First-principles data

Formula & Case & Theory & Remark & Core-level Si 2p3/2 binding-energy shift (relative to Si bonded to H and 3 C in gaseous SiHMe3) [eV] \\
\hline
dried amorphous SiO2, with strained, exposed Si and 1.4 free OH per nm² & Si atom (in C3H9Si; bonded to 3 C, and to O of the surface) of reacted SiHMe3 (split into C3H9Si (on O) and H (on Si)), coverage 0.69 per nm² & HSE06 ΔSCF on r2SCAN+rVV10 geometries & not checked against measurements; one small patch, and a learned potential made the glass; the surface is metastable, as it has a lower form; other products may be lower & 0.60 \\